PBEsol on HSE06 geometries run on ZB GaAs, Pd(Ga), charge -1, spin 1, about C3v symmetry, nucleus: As with 3 Ga at 2.42 to 2.45 Å and 1 Pd at 2.44 Å, 2.44 Å from the atom with the most spin, mean of 3 alike (remark: the ground state is unsure; sensitive to the k-mesh; the isotropic part lacks core polarization; in a test radical the isotropic part was over 25% off the all-electron value) finished: isotropic ⁷⁵As hyperfine coupling a = 110 MHz, axial ⁷⁵As hyperfine coupling b (A∥ = a + 2b) = 28.3 MHz